4L GaSe (AbbA/BaaB/AccA/CaaC), stacking written from the bottom layer up, anion sites capitalized / rev-vdW-DF2 with spin-orbit coupling (remark: not checked against measurements) / mean electrostatic potential at layer 2's atoms minus layer 1's (from the bottom) 12.8 mV / mean electrostatic potential at layer 3's atoms minus layer 2's (from the bottom) -24.7 mV / mean electrostatic potential at layer 4's atoms minus layer 3's (from the bottom) -11.5 mV
4L GaS (AbbA/CaaC/AccA/CaaC), stacking written from the bottom layer up, anion sites capitalized / LDA (remark: not checked against measurements) / mean electrostatic potential at layer 2's atoms minus layer 1's (from the bottom) 30.1 mV / mean electrostatic potential at layer 3's atoms minus layer 2's (from the bottom) 0.3 mV / mean electrostatic potential at layer 4's atoms minus layer 3's (from the bottom) -6.2 mV